DFT results

[HSE06 ΔSCF on r2SCAN geometries] amorphous InGaZnO4 (cooled at 270 K/ps), Zn atom (with a share of the trapped electrons; neighbours O at 1.97, 2.26, 2.29 and 2.47 Å; nearest metal In at 2.60 Å; 1.82 Å from the defect) at an O vacancy (charge 0; the missing O was bonded to 2 In, 1 Ga and 1 Zn; nearest metals Zn at 1.8 Å, In at 1.9 Å, In at 2.7 Å, Ga at 3.3 Å and Ga at 3.5 Å) (remark: not checked against measurements; a learned potential made the glass; includes a lasting rearrangement of the glass): Zn 2p core-level binding energy shift relative to the Zn average in the defect-free film = 0.20 eV